DFT results

With WC, we obtain for the In_Si defect in monoclinic MgZnSiO4 (space group C2/m) (1 out of 4) a calculated largest Eg near the Fermi energy of 2.465 eV and a calculated electronic gap between occupied and empty levels of 0.000 eV.